DFT results

## V3Cr3Ge2 (R32, #155), +1.6% biaxial (0001) strain at constant perpendicular cell length
optB88-vdW results
density of states within about 0.2 eV of the Fermi level: 0.543 states/eV per atom

## Pr2ZrO2 (I4/mmm, #139)
PBEsol+U+SOC results
remark: doubtful: the cells may be in different spin or electronic states, so their differences needn't come from the stated change
density of states within about 0.2 eV of the Fermi level: 1.381 states/eV per atom

## Mn2C (Pnnm), +1.6% uniaxial strain along [010], other dimensions held
PBEsol results
density of states within about 0.2 eV of the Fermi level: 1.168 states/eV per atom
spin polarisation near the Fermi level: 39.75 %
largest spin moment on one atom: 1.660 μB
magnetocrystalline anisotropy (positive for an easy axis): -0.117 meV/atom
magnetocrystalline anisotropy per volume (positive for an easy axis): -1.982 MJ/m³
orbital moment of the most magnetic element: 0.006 μB

## Ce2CN2O2 (P-3m1, #164)
PBEsol+SOC results
density of states within about 0.2 eV of the Fermi level: 1.733 states/eV per atom
largest spin moment on one atom: 0.840 μB
largest orbital moment on one atom, in size: 0.752 μB

## Mg6Pd2AlGa (Pmm2, #25), +1% uniaxial strain parallel to [010]
LAK results
density of states within about 0.2 eV of the Fermi level: 0.331 states/eV per atom

## Sr2Au3Ag4 (Fmmm, #69), +1.5% uniaxial strain parallel to [001]
r2SCAN results
density of states within about 0.2 eV of the Fermi level: 0.334 states/eV per atom
energy relative to the unstrained cell: 1.268 meV/atom
uniaxial stress, positive in tension: 1.118 GPa

## AgAl (Cmmm, #65)
SCAN results
remark: doubtful
density of states within about 0.2 eV of the Fermi level: 0.317 states/eV per atom

## WMoRu2 (P4/mmm)
rMS-RPBEl results
density of states within about 0.2 eV of the Fermi level: 0.986 states/eV per atom
mean Fermi velocity: 5.367 10⁵ m/s